{"compound": "Si_Ta substitutional defect in amorphous Ta50N32O18", "system": "mean of the per-site values", "method": "PBEsol on r2SCAN geometries", "remark": "not checked against measurements; a learned potential made the glass; some hops don't start from their lowest state; some hops differ from the host atom's; only 2 sites gave a value; sites were chosen for an easy hop of the host's atom", "binding energy to a neighbouring Ta vacancy (positive if they attract) [eV]": 0.19, "activation energy of the vacancy hop relative to Ta's own (barrier difference less binding) [eV]": -0.97}
{"compound": "Sb on Ta's site in amorphous Ta50N32O18", "system": "mean over sites", "method": "PBEsol on r2SCAN geometries", "remark": "not checked against measurements; a learned potential made the glass; some hops differ from the host atom's; sites were chosen for an easy hop of the host's atom", "binding energy to a neighbouring Ta vacancy (positive if they attract) [eV]": 0.14}
{"compound": "Pt_Ta substitutional defect in amorphous Ta39Al14N47", "system": "mean of the per-site values", "method": "r²SCAN", "remark": "not checked against measurements; a learned potential made the glass; some hops don't start from their lowest state; some hops differ from the host atom's; sites were chosen for an easy hop of the host's atom", "binding energy to a neighbouring Ta vacancy (positive if they attract) [eV]": -0.57, "activation energy of the vacancy hop relative to Ta's own (barrier difference less binding) [eV]": 0.26}
{"compound": "Ag_Ta substitutional defect in amorphous Ta50N32O18", "system": "mean of the per-site values", "method": "r²SCAN", "remark": "not checked against measurements; a learned potential made the glass; some hops differ from the host atom's; only 2 sites gave a value; sites were chosen for an easy hop of the host's atom", "binding energy to a neighbouring Ta vacancy (positive if they attract) [eV]": -0.02}